Simulation summary

Rb₂GeSb₂ [Ibam] (same cell size and shape as Rb₂SnSb₂) was studied in r2SCAN meta-GGA, where its θD from elastic constants equals 130.2 K.

Within r2SCAN meta-GGA, Nb₆AgAu₃ [Amm2] is found to have a θD from elastic constants of 294.5 K.

Sc₂Ni₃ [Cmce] was studied in r2SCAN meta-GGA, where its θD from elastic constants equals 336.5 K.

VMnCoCu [Pmmm] was studied in DFT-LDA (remark: doubtful), where its θD from elastic constants equals 539.5 K.

IrPd [I4₁/amd] (same cell size and shape as IrNi) was studied in r2SCAN meta-GGA, where its θD from elastic constants equals 479.4 K.

Within HSEsol, NbMoC₂ [P6̄m2] is found to have a θD from elastic constants of 711.3 K.

CdZnS2 [P4/mmm] was studied in N12, where its θD from elastic constants equals 333.1 K.

Within HSE06 hybrid DFT, Al3As2Sb [Immm] is found to have a θD from elastic constants of 353.6 K.

Within PET-OMat-S (machine-learned potential), In₃Al₂P₄As [Imm2] is found to have a θD from elastic constants of 337.2 K.

Within DFT (PBEsol), Al4GeSb2Se [I-42m] (on the lattice of Ga4GeSb2Se) is found to have a θD from elastic constants of 304.4 K.

Pb₅GeSe₃S₃ [P4/mmm] was studied in r2SCAN meta-GGA, where its θD from elastic constants equals 221.0 K.

MgZn3Se4 [P-4m2] was studied in r2SCAN meta-GGA, where its θD from elastic constants equals 272.6 K.

ScInGaAlSe₆ [R3] was studied in DFT (PBEsol), where its θD from elastic constants equals 196.1 K.

NbRh2Co [Ama2] was studied in DFT (PBEsol), where its θD from elastic constants equals 492.0 K.

Within DFT (PBEsol), Mg₂LuSbO₆ [R3] (same cell size and shape as Mg₂ScSbO₆) is found to have a θD from elastic constants of 543.1 K.

Within r2SCAN meta-GGA, LaZr₂Sn [Cmcm] is found to have a θD from elastic constants of 238.2 K.

ScC₂ [C2/c] was studied in r2SCAN meta-GGA, where its θD from elastic constants equals 542.0 K.

Sc₂Ir₂Al [Immm] was studied in DFT (PBEsol), where its θD from elastic constants equals 292.7 K.

Within r2SCAN meta-GGA, wurtzite magnesium sulfide [P6₃mc] (hexagonal wurtzite as starting point) is found to have a θD from elastic constants of 378.1 K.

RbKNaAs [P6₃mc] was studied in r2SCAN meta-GGA, where its θD from elastic constants equals 196.8 K.

Within SOGGA, In₄AlP₂Sb₃ [Imm2] is found to have a θD from elastic constants of 233.9 K.

NpN2 [Fm-3m] was studied in r2SCAN meta-GGA, where its θD from elastic constants equals 430.5 K.

Within DFT (PBEsol), CaSnSeO₆ [P312] is found to have a θD from elastic constants of 471.7 K.

Within DFT (PBEsol), V₅ZnC₂ [Immm] is found to have a θD from elastic constants of 588.5 K.

ScGaB₂O₆ [R3̄] was studied in r2SCAN meta-GGA, where its θD from elastic constants equals 776.9 K.

In₂Al₃AsSb₄ [Cm] was studied in PET-OMat-S+D3(BJ) (machine-learned potential), where its θD from elastic constants equals 243.9 K.

Within r2SCAN meta-GGA, LaHfPO6 [P312] is found to have a θD from elastic constants of 457.2 K.

Within DFT-LDA, SnB₂O₃F₂ [P31m] is found to have a θD from elastic constants of 578.4 K.

RaMgAsH [P3m1] was studied in DFT (PBEsol), where its θD from elastic constants equals 245.8 K.

Rh3Ni3Ru2Al8 [P4mm] was studied in PET-OMat-S (machine-learned potential), where its θD from elastic constants equals 512.9 K.

Within r2SCAN meta-GGA, NbIr₂ [C2/m] (same cell size and shape as CrIr₂) is found to have a θD from elastic constants of 444.0 K.

Within r2SCAN meta-GGA, CaSe₂ [C2/c] is found to have a θD from elastic constants of 251.6 K.